First-principles data

formula  symmetry  case  functional  remark  result
(100)-oriented MgGa2SnAs4 surface  I-4  -  RPBE  -  hydrogen adsorption energy calculated with the RPBE functional 0.36 eV
BiGa32Al15O72  P3  gap: HSE06  the Bethe-Salpeter equation (on r2SCAN's bands)  -  Bethe-Salpeter binding energy E_b of the first singlet exciton 0.353 eV; exciton singlet–triplet splitting 46.3 meV
AgZnGaS3  Cm  point defect V_{Ag}^{0}  r2SCAN  -  change in net magnetic moment per vacancy 0.00 μ_B
In2Te2S  Imm2  (150) surface  r2SCAN  perhaps lowered by a distortion  E_surf 0.34 J m-2
NdZnSbO  P4/nmm  -  r2SCAN+rVV10  -  heat of formation -1.87 eV/atom
Zr3AlC2 MAX phase  P63/mmc  -  r2SCAN  -  average volume per atom 16.0 Å3/atom
(001)-oriented Hf2GaSb3 surface  P-4m2  slab: large  the study of adsorption in HSE06 (starting from r2SCAN's structures)  -  DFT-HSE06 adsorption energy of atomic hydrogen -0.03 eV
Ti3V2Ge3  P63/mcm  -  r2SCAN+rVV10  -  computed band gap 0.00 eV
(010)-oriented H10B2N2 surface  Pc  -  r2SCAN  -  semilocal EA -0.51 eV; semi-local DFT ionization potential (IP) 6.12 eV
SrLaMnTaO6  Pc  -  r2SCAN  -  heat of formation -3.18 eV/atom
(11-1)-oriented Ti5O surface  C2/c  -  r2SCAN  -  E_surf 2.29 J m-2
Cu12AuO4(PO4)3  Cm  -  r2SCAN  the magnetic order is undecided  net magnetic moment μ 0.12 μB/atom
FeTeSe  P213  -  HSE06  -  computed smallest direct gap 0.29 eV
YHf3N4  P63/mmc  point defect Cu_{i}  r2SCAN  with one N atom pushed out of its site, with the framework broken  binding energy E_b of one inserted Cu atom -6.71 eV
anatase-type ZrO2  I41/amd  -  r2SCAN  -  self-trapped hole level depth 1.86 eV; self-trapping energy E_ST of a hole 0.668 eV
NaAcAu2  Fm-3m  -  r2SCAN  -  B_0 54 GPa
Ga7BN8  Cm  -  HSE06  -  net magnetic moment μ 0.00 μB/atom
K2WO4  C2/m  (100) surface  r2SCAN  -  E_surf 0.28 J m-2
MgRh2Si  Fm-3m  -  r2SCAN  -  average volume per atom 13.2 Å3/atom
Pb3Si  P-4m2  -  r2SCAN+rVV10  -  mass density 7.70 g/cm^3; energy above the convex hull of competing phases 385 meV per atom; energy of cohesion 3.15 eV/atom; N(E_F) 0.19 per eV per atom
KNa2P3O9  P-1  -  r2SCAN  -  self-trapped hole level depth 2.83 eV; self-trapping energy E_ST of a hole 1.232 eV
La3Al2O7  I4/mmm  -  r2SCAN  -  mass density 6.73 g/cm^3; energy above the convex hull of competing phases 63 meV per atom; energy of cohesion 6.72 eV/atom; N(E_F) 0.19 per eV per atom
SrCaZn2  Pmc21  -  r2SCAN  -  computed band gap 0.00 eV
m-HfO2  -  point defect Ag_{i}  r2SCAN, against HSE06's band edges  -  donor ionisation energy (E_C − E_D) 1.06 eV; acceptor CTL w.r.t. VBM 4.63 eV; distance of the deepest charge transition level from the closer band edge 1.59 eV